Al4P3As (Amm2), neutral P-on-Al antisite (site 1 of 5), 32-atom cell, from the pure elements | r²SCAN+D4 (remark: doubtful: it includes the strain energy of another functional's geometry) | defect formation energy 3.44 eV
Sr3NbFe2O9 (P-3m1), neutral Fe vacancy, 45-atom cell | r²SCAN | density of states within about 0.4 eV of the Fermi level 0.039 states/eV per atom | net spin moment of the cell 19 μB | largest spin moment on one atom 3.791 μB
hexagonal lanthanum hydride (LaH₃) (P6₃/mmc, hexagonal) | DD-r²SCANH | theoretical band gap 1.60 eV [observed: LaH3 (Fm-3m): optical gap = 1.87 eV]
(101̄0)-oriented hexagonal intermetallic NiZn₂Al₆ surface (P6̄2m, hexagonal), film thickness 6.0 Å | HSE12s | work function 4.50 eV